Task: estimate the MS-B86bl result for Ti12Zn2AlGa [Fm-3].
Answer: computed band gap 0.0 eV

Q: What does HSE12s give for TiNb$_{4}$Ge$_{3}$ [I4/mcm]?
A: The computed band gap is 0.0 eV.

Q: What does HSE06 give for the (11$\bar{2}$0) facet of TaCu$_{2}$ [P6/mmm] (8.4 Å film)?
A: The computed band gap is 0.0 eV.

Q: What does HSE06 give for Ti$_{3}$RhCo$_{2}$Ir$_{6}$ [P2/m]?
A: The computed band gap is 0.0 eV.

Task: estimate the PBEsol result for the (110) facet of Mg$_{3}$HfPd$_{4}$ [P4/mmm] (4.6 Å film).
Answer: computed band gap 0.0 eV

Task: estimate the HSE12 result for CsSrSbBr$_{6}$ [P312].
Answer: computed band gap 4.2 eV

Task: estimate the r²SCAN+SOC result for the (001) facet of TaPt$_{2}$ [I4/mmm] (4.2 Å film).
Answer: computed band gap 0.0 eV

Q: What does HSE06 give for ZrTaNi$_{2}$Ge$_{4}$ [P4mm]?
A: The computed band gap is 0.0 eV.

Q: What does v2-sregTM give for the (110) facet of Ti$_{4}$TaAl$_{5}$ [P2/m] (5.2 Å film)?
A: The computed band gap is 0.0 eV.

Q: What does HSEsol give for the (110) surface of Ir4Zn5 [I4/mmm] (5.6 Å film)?
A: The computed band gap is 0.0 eV.

Q: What does PBEsol+DMFT give for the (100) facet of Rb$_{2}$PdH$_{4}$ [P4$_{2}$/mnm] (11.6 Å film)?
A: The computed band gap is 3.4 eV.

Q: What does HISS give for PrRuSi2 [P21/m]?
A: The computed band gap is 0.0 eV.

Task: estimate the HSE06 result for Rh6NiAl5 [Cmmm].
Answer: computed band gap 0.0 eV

Task: estimate the GW (G0W0@r²SCAN) result for Ba2Pd2SeS3 [Pm].
Answer: computed band gap 1.0 eV

Q: What does HSE06 give for a slab model of the (11$\bar{2}$0) surface of LaZrPd$_{2}$Sb$_{2}$ (about 9 Å thick (on the ordered crystal's own axes))?
A: The computed band gap is 0.0 eV.

Task: estimate the r²SCAN+rVV10 result for LaCu2P2 [P-3m1].
Answer: computed band gap 0.0 eV